Computed values

r²SCAN+rVV10 run on BaCd4Al12Se9S12 (Cmm2) finished: energy relative to competing phases = 48 meV per atom